Q: What does DFT-r2SCAN give for a (100)-oriented surface of tetragonal CaTiO3 (space group No. 140)?
A: The ionization potential is 6.5 eV.

Q: What does DFT-PBEsol give for orthorhombic MoCoB (space group No. 62)?
A: The energy of formation is -0.5 eV per atom.